First-principles data

| Crystal | Symmetry | Case | Functional | Remark | net magnetic moment μ [μB per atom] |
|---|---|---|---|---|---|
| LaNiO6Br | P312 | spins up-up-down | DFT (LDA) | doubtful: this method may have relaxed the cell to another structure than the given one | 0.0 |
| rhombohedral YCr₂AlO₆ | R3, No. 146 | R3 configuration, 100% heteroatomic pairs | HSEsol | - | 0.6 |
| MoSn2S4Se2 | C2/m | +2% biaxial strain in the (001) plane, other dimensions held | rev-vdW-DF2 | - | 0.1 |
| orthorhombic MnFeCo₃Ni₃ | Cccm, No. 66 | (001) biaxial strain, ε = -2% | DFT-r2SCAN | - | 1.7 |
| rhombohedral La₆IrO₁₂ | R3̄, No. 148 | - | EV93 | - | 0.2 |
| NpSi3 | P4/mmm | - | PBEsol+D3(BJ) | - | 0.0 |
| MnCo4Pd | P2/m | - | DFT-r2SCAN | - | 1.9 |
| hexagonal Mn₃ZnGe₂ | P6/mmm, No. 191 | constrained to the Mn₃SnGe₂ lattice | DFT-HSE06 | - | 1.6 |
| rhombohedral V₃IrGaTe₈ | R3m, No. 160 | - | DFT-PBEsol | - | 0.1 |
| Ni4Co2AuIn3 | Pm | -0.75% biaxial strain in the (001) plane | DFT-r2SCAN | - | 0.5 |
| tetragonal Mn₂Ga₃ | P4/m, No. 83 | ferromagnetically ordered | DFT (LDA) | - | 0.9 |
| orthorhombic CrBr₂ | Cmc2₁, No. 36 | - | HSE06+D3 | not the ground state | 1.3 |